Simulation summary

r²SCAN run on Ra3Si2B6O16 [P-1] finished: nearest-neighbour B–O distance = 1.33 Å, nearest-neighbour Si–O distance = 1.62 Å, nearest-neighbour Ra–O distance = 2.76 Å
r2SCAN+U run on Mn2O3F [Imma] finished: nearest-neighbour Mn–O distance = 1.87 Å, nearest-neighbour Mn–F distance = 1.94 Å
r2SCAN+rVV10 run on La8P3OTe4 [R-3m] finished: nearest-neighbour La–O distance = 2.81 Å, nearest-neighbour La–P distance = 2.93 Å, nearest-neighbour La–Te distance = 3.23 Å
r²SCAN run on BaAg8S5 [P21/m] finished: nearest-neighbour Ag–S distance = 2.43 Å, nearest-neighbour Ba–S distance = 3.16 Å
r²SCAN run on ZnSr3Ge2O8 [P-3m1] finished: nearest-neighbour Ge–O distance = 1.71 Å, nearest-neighbour Zn–O distance = 2.08 Å, nearest-neighbour Sr–O distance = 2.29 Å
r2SCAN+rVV10 run on MnZn4Te5 [Cm] finished: nearest-neighbour Zn–Te distance = 2.63 Å, nearest-neighbour Mn–Te distance = 2.70 Å
r2SCAN+rVV10 run on C6H15ClN4O2 [P1] finished: nearest-neighbour H–N distance = 1.01 Å, nearest-neighbour C–H distance = 1.09 Å, nearest-neighbour C–O distance = 1.25 Å, nearest-neighbour C–N distance = 1.32 Å, nearest-neighbour H–Cl distance = 2.09 Å
r2SCAN+rVV10 run on LiGeVTe3 [P21/m] finished: nearest-neighbour V–Te distance = 2.68 Å, nearest-neighbour Ge–Te distance = 2.69 Å, nearest-neighbour Li–Te distance = 2.83 Å
r²SCAN run on Pd4Mg2Ca3 [C2/m] finished: nearest-neighbour Mg–Pd distance = 2.60 Å, nearest-neighbour Ca–Pd distance = 2.92 Å
r²SCAN run on Ca2AlRhO5 [Cmc21] finished: nearest-neighbour Al–O distance = 1.76 Å, nearest-neighbour Rh–O distance = 2.03 Å, nearest-neighbour Ca–O distance = 2.25 Å
r²SCAN run on CsRb2YF6 [C2/m] finished: nearest-neighbour Y–F distance = 2.17 Å, nearest-neighbour Rb–F distance = 2.78 Å, nearest-neighbour Cs–F distance = 2.89 Å
r²SCAN run on Hg2CuSrF8 [P-1] finished: nearest-neighbour Cu–F distance = 1.87 Å, nearest-neighbour Hg–F distance = 2.25 Å, nearest-neighbour Sr–F distance = 2.39 Å